Computed values

HSE06 gives BiGaSeO6 in P312 (on the lattice of BiGaTeO6) a Voigt–Reuss–Hill shear modulus of 57.19 GPa, a Young's modulus (Voigt–Reuss–Hill average) of 147.5 GPa, a single-crystal elastic constant C11 of 228.6 GPa, a single-crystal elastic constant C12 of 105.0 GPa, a single-crystal elastic constant C13 of 59.25 GPa and a single-crystal elastic constant C33 of 170.0 GPa.